PBEsol run on (100) InAl2NP2 surface (#119), thickness t = 7.5 Å finished: ionization energy = 4.83 eV
PBEsol run on BaH2SiP4O14 (#2) finished: calculated widest gap near the Fermi level = 5.877 eV, calculated gap between filled and empty levels = 5.877 eV
MS1 run on (110) CaSiN2 surface (#122), thickness t = 3.7 Å (remark: doubtful: it includes the strain energy of another functional's geometry) finished: surface energy = 1.49 J/m2
WC run on Cd7Se6Te (#160) finished: calculated gap between filled and empty levels = 0.031 eV
r2SCAN run on Na5MoNO4 (Cmcm), As substituting for N, 1 in 4 finished: lattice constant a = 9.825 Å, lattice constant b = 5.938 Å, lattice constant c = 10.59 Å, mean distance from the doped site to its nearest neighbour = 2.307 Å, change in volume per atom = 2.964 %
SevenNet-0+D3(BJ) (machine-learned potential) run on ordered CdS0.5Te0.5 (#26) finished: volume = 29.5 Å³/atom
HSE12 run on ordered PbS0.75Se0.25 (#59) finished: calculated band gap = 1.01 eV
r2SCAN run on NiCu4Al2 (#8) finished: shortest distance between two atoms = 2.473 Å